Computed values

Calculations on BaSiGe (space group I4_1md) with r2SCAN (remark: doubtful: it includes the strain energy of another functional's geometry) yield an excess enthalpy over a mechanical mixture of I41/amd BaGe2 and I41/amd BaSi2 of 10.20 meV/atom.